Computed values

Formula & Symmetry & Method & Result \\
\hline
NbIr2Pt & P4/mmm & DFT (r2SCAN) & density of states at the Fermi level 0.58 per eV per atom \\
Na$_5$IrO$_6$ & C2/m & DFT (r2SCAN) & Ir 5d PDOS at E$_F$ (states/eV/Ir atom) 1.67; O 2p PDOS at E$_F$ (states/eV/O atom) 0.51 \\
SmGd3Al4O12 & Pm & DFT (r2SCAN) & Bader volume averaged over Sm sites 14.1 Å³; Bader volume averaged over Gd sites 13.5 Å³; Bader volume averaged over Al sites 3.1 Å³; Bader volume averaged over O sites 11.7 Å³ \\
Ti$_2$CoCu & P4/mmm & DFT (r2SCAN) & Ti 3d PDOS at E$_F$ (states/eV/Ti atom) 0.69; Co 3d PDOS at E$_F$ (states/eV/Co atom) 0.16; Cu 3d PDOS at E$_F$ (states/eV/Cu atom) 0.12 \\
K$_2$PtTe$_2$ & Immm & hybrid DFT (HSE06) & theoretical E$_g$ (direct) 2.20 eV; theoretical band gap in the presence of spin-orbit coupling 1.39 eV; theoretical lowest direct energy gap with spin–orbit effects 2.05 eV \\
NaRa$_3$PdO$_6$ & R$\bar{3}$c & DFT (r2SCAN) & DOS at the Fermi level (SOC included) 0.55 per eV per atom \\
Hf$_6$C & P$\bar{3}$1m & DFT (r2SCAN) & V$_{zz}$ at the Hf nucleus -25.4 ×10²¹ V/m²; asymmetry parameter η of the Hf EFG tensor 0.16; magnitude of C$_Q$(Hf) 2067 MHz; highest pure quadrupole resonance frequency of hafnium 442 MHz; V$_{zz}$ at the C nucleus -0.43 ×10²¹ V/m²; asymmetry parameter η of the C EFG tensor 0.00 \\
La$_2$Rh$_2$Au & P4/mbm & DFT (r2SCAN) & 5d orbital population per Au atom (occupied states) 9.6; DOS-weighted average of E − E$_F$ over occupied Au 5d states -4.66 eV \\